Simulation summary

Formula  System  Functional  Remark  Result
bare Cu(111)  etch step NF3(g) → F (on 3 Cu) + NF2 (on 1 Cu) (NF3 breaking its N-F bond), 0.88 nm² cell  r2SCAN+rVV10  a structure isn't fully relaxed  ZPE correction to the activation energy from the adsorbed state -0.05 eV; zero-point vibrational energy correction to the TS energy, with separated reactants as the zero of energy -0.04 eV
aqueous conversion of [SiO(C2H5O2)(OH)2]⁻ (tetrahedral, singlet, ligand bound by 1 alcohol O, protonated at alcohol O) to [Si(C2H4O2)(OH)3]⁻ (trigonal bipyramidal, singlet, ligand bound by 2 alcohol O)  balanced by liquid water; ligand, in any protonation state: ethylene glycol  PBE0-D3(BJ)/SMD//B3LYP-D4 with no outer waters  not checked against measurements  standard Gibbs free energy change at 25 °C 3.3 kJ mol⁻¹
a-InGaO (In:Ga = 3:1)  O atom (bonded to 2 In and 2 Ga at 1.89 to 2.45 Å), quenched, defect-free, sample ID 1  r2SCAN with semicore states  such values missed their lab check; a learned potential made the glass  ¹⁷O QCC (C_Q) 3.11 MHz
amorphous Si$_{3}$N$_{4}$ film surface with NH$_{2}$ and NH site densities of 4.3 and 4.3 nm⁻², respectively  reaction N-H* + HfCp(OMe)3 → N-Hf(OMe)3* + CpH (HfCp(OMe)3 = (cyclopentadienyl)trimethoxohafnium), 1.16 nm² supercell, gas pressure 10 Pa  transition-state theory on rev-vdW-DF2//r2SCAN+rVV10  this method missed its lab check on sticking probabilities; its edge-sharing tetrahedra may be unusually reactive; one patch of a glass that a learned potential made; the slab has a lower form; with estimated vibrations  log10 of the surface reaction rate constant relative to the adsorbed state, k in s⁻¹, T = 250 °C 3.3
clean Ru(0001)  Cl atom (in ClGe; bonded to Ge) of reacted GeCl4 (split into ClGe (on Ru) and 3 × Cl (on Ru)), coverage 0.99 × 10¹⁴ cm⁻²  PBEsol ΔSCF on r2SCAN+rVV10 geometries  its lab check passed, but had no case like this; other products may be lower; a charge-transfer final state, so the main line may lie higher  Cl 2p3/2 XPS peak position on a Fermi-referenced binding-energy scale calibrated with one measured line 198.31 eV
a-InGaO (In:Ga = 1:1)  O atom (bonded to 1 In and 2 Ga at 1.84 to 2.08 Å), quenched, defect-free, sample ID 4  LAK on r2SCAN geometries  such values missed their lab check; a learned potential made the glass  ¹⁷O QCC (C_Q) 5.11 MHz
amorphous In-Ga-Zn-O (In:Ga:Zn = 1:1:4)  O atom (bonded to 3 Zn; 3.13 Å from the defect) at an O vacancy holding one H (charge -1; as H on metal; the missing O was bonded to 1 In, 1 Ga and 2 Zn; nearest metals Zn at 1.6 Å, In at 1.6 Å, Zn at 2.1 Å, Zn at 2.4 Å and Ga at 2.9 Å)  HSE06 on r2SCAN geometries  such values missed their lab check; a learned potential made the glass; it may ionize in a larger cell; metals trap two of the electrons, and in HSE06 such forms are almost never as stable as charge +1  ¹⁷O QCC (C_Q) 3.40 MHz
amorphous SiO2 with 4.1 OH per nm²  reaction O-H* + Ru(EtCp)2 → O-Ru(EtCp)* + EtCpH (Ru(EtCp)2 = bis(ethylcyclopentadienyl)ruthenium) at a full inhibitor layer of (dimethylamino)trimethylsilane (bound by SiMe3(NMe2) + H* → SiC3H9* + C2H7N; 2.8 per nm²), less one molecule per cell,, 1.45 nm² cell  rev-vdW-DF2//r2SCAN+rVV10  not checked against measurements; one patch of a glass that a learned potential made; the slab has a lower form  saddle-point energy relative to the isolated reactants 1.85 eV; energy barrier with respect to the adsorbed state 2.53 eV; energy change of reaction from isolated reactants to adsorbed products 0.80 eV; reaction energy from the separated reactants to the separated products 2.07 eV